Calculations on Ag2SeSnTe2 in Cmc21 with r2SCAN yield a theoretical energy gap of 0.2 eV.
Calculations on a (10-11)-oriented surface of LaYO3 (lanthanum yttrium oxide) in P6/mmm (4.0 Å film) with HSE12 yield a theoretical energy gap of 4.1 eV.
With HISS, we obtain for the (100) surface of Fe5Co3 in I4/mmm (9.9 Å film) a theoretical energy gap of 0.0 eV.
Calculations on ZnBr2 (zinc bromide) in I-42d with HSE06 yield a theoretical energy gap of 4.7 eV.
With PBEsol, we obtain for the Nb-Co-Cu-In compound NbCoCuIn in F-43m (remark: doubtful: the gap is so narrow that the bands may be crossed or inverted) a theoretical energy gap of 0.1 eV.
With HISS, we obtain for BaLa2SnO6 (barium lanthanum tin oxide) in P21/c a theoretical energy gap of 5.9 eV.
With LDA, we obtain for a (101)-oriented surface of V-Mo-Rh compound V3Mo2Rh in P4/mmm (11.5 Å film) a theoretical energy gap of 0.0 eV.
With HSE06, we obtain for the (100) surface of CaPt3Si in I4mm (8.0 Å film) a theoretical energy gap of 0.0 eV.